Task: estimate the PET-MAD-S 1.6 (machine-learned potential) result for SnSi₂CGe₂ (No. 44).
Answer: minimum optical phonon frequency ω_min at the Γ point (imaginary modes negative) 115.3 cm^-1

Task: estimate the GGA-PBE result for the (010) surface of PtPdSi2 (P21/m) (3.6 Å film).
Answer: near-Fermi-level density of states (DOS, window half-width ≈ 0.2 eV) 0.618 states/eV per atom